First-principles data

pair of neutral Cu and Ru atoms in vacuum, lowest state identified, atoms colliding head-on, vs. initial relative kinetic energy by scalar-relativistic MP2 (remark: not checked against measurements) → closest-approach distance at 1 eV 1.815 Å, closest-approach distance at 3 eV 1.705 Å, closest-approach distance at 300 eV 0.817 Å, closest-approach distance at 1000 eV 0.607 Å, closest-approach distance at 3000 eV 0.434 Å